First-principles data

Al3SbAs2 (Imm2, no. 44)
functional: DFT-LDA
remark: doubtful
hole effective mass (harmonic mean over directions): 0.206 m₀

Mn2SnTiO6 (R3, no. 146)
functional: SevenNet-l3i5 (machine-learned potential)
remark: without LO-TO splitting
maximum zone-center phonon frequency (no LO-TO splitting): 619 cm^-1

CoAuTl3 (P3m1, no. 156)
functional: MACE-MPA-0 (machine-learned potential)
average volume per atom: 23.2 Å³ per atom

layered hexagonal aluminum nitride
functional: DFT (PBE)
theoretical density: 3.420 g cm⁻³
nearest-neighbor distance averaged over all atoms: 1.915 Å
a-axis length: 3.317 Å
c-axis length: 4.178 Å
minimum pair distance r_min around Al sites: 1.915 Å
observed: AlN (point group 6mm, P63mc): density = 3.26 g/cm³

Fe7O8 (R-3m), -1.5% uniaxial strain along [0001]
functional: DFT (r2SCAN)
magnetization M: 0.30 μ_B/atom

Sr3HfMn2O9 (P4mm, no. 99), -1.5% (001) biaxial strain
functional: DFT (r2SCAN)
density of electronic states g(E) within roughly 0.4 eV on either side of the Fermi level: 0.252 states/eV per atom
maximum atom-resolved spin moment: 2.761 μ_B
strain energy per atom: 5.861 meV atom⁻¹
mean in-plane normal stress in the tension-positive convention: -4.135 GPa

Hg3SeTe2 (P3m1, no. 156), -3.6% strain applied along the [0001] axis
functional: Stillinger-Weber (force field)
average volume per atom: 31.3 Å³ per atom

L10 PtPd (P4/mmm), -1.5% biaxial strain in the (001) plane
functional: EAM (force field)
strain energy per atom: 4.575 meV atom⁻¹
mean in-plane normal stress in the tension-positive convention: -3.339 GPa

Zr3TiN4 (P4/mmm, no. 123), +1.5% (001) biaxial strain
functional: DFT (PBE)
remark: without LO-TO splitting
maximum zone-center phonon frequency (no LO-TO splitting): 611 cm^-1

GeBiSbTe4 (R3m, no. 160), +1% (0001) biaxial strain
functional: DFT (PBEsol)
strain component in the direction normal to (0001): -1.045 %

niobium ditelluride, sheet
functional: DFT-LDA
remark: without LO-TO splitting
maximum zone-center phonon frequency (no LO-TO splitting): 286 cm^-1

ZrCd2 (I4/mmm, no. 139), +1.5% (001) biaxial strain
functional: DFT (PBEsol)
strain component in the direction normal to (001): -1.801 %

Al2PAs (R3m, no. 160), under 3 GPa
functional: DFT (PBEsol)
static k value: 10.8

Pb2HfZrO6 (P4/mmm, no. 123), under 2 GPa
functional: DFT (PBEsol)
a-axis length: 4.109 Å
c-axis length: 8.221 Å
theoretical density: 9.331 g cm⁻³
nearest-neighbor distance averaged over all atoms: 2.220 Å
d_min(Zr–first shell): 2.055 Å
distance from zirconium to the furthest atom in its first coordination sphere: 2.069 Å

NbTaS2Se2 (P3m1), +3% biaxial strain in the (0001) plane
functional: LDA (VWN)
calculated band gap Eg: 0.00 eV

C40 vanadium disilicide (P6422, no. 181), -3% strain applied along the [11-20] axis
functional: DFT (r2SCAN)
density of electronic states g(E) within roughly 0.2 eV on either side of the Fermi level: 0.557 states/eV per atom

cubic perovskite BTO, +1.5% (001) biaxial strain
functional: optB88-vdW
average electron effective mass: 0.61 m₀
observed: unstrained BaTiO3 (P4mm): electron mass = 6.5 m_e

EuScMn4P4 (P2/m), +2.4% uniaxial strain along [010]
functional: DFT (PBEsol)
calculated band gap Eg: 0.00 eV

Li3NbO8 (I-42m)
functional: SCAN
average electron effective mass: 0.84 m₀

Sc3GaO6 (R3, no. 146), lattice parameters set to In3GaO6 values
functional: DFT-LDA
calculated Eg (direct): 4.027 eV

Ag4SbAs (P4mm, no. 99), +3% strain applied along the [100] axis
functional: DFT (r2SCAN)
density of electronic states g(E) within roughly 0.2 eV on either side of the Fermi level: 0.402 states/eV per atom

WVS4 (R3m), on the lattice of WMoS4
functional: PBE+D3(BJ)
magnetization M: 0.13 μ_B/atom

Ni3GeSi2 (Pm, no. 6), -2% strain applied along the [001] axis
functional: DFT-LDA
remark: doubtful: the k-mesh, or the interpolation on it, may be too coarse
strain energy per atom: 0.883 meV atom⁻¹
applied uniaxial stress (σ > 0 for tension): 0.440 GPa

HfTiZr2O8 (I-42m, no. 121), +1.5% strain applied along the [001] axis
functional: DFT (PBE)
hole effective mass (harmonic mean over directions): 1.690 m₀
strain energy per atom: 1.754 meV atom⁻¹
applied uniaxial stress (σ > 0 for tension): 3.547 GPa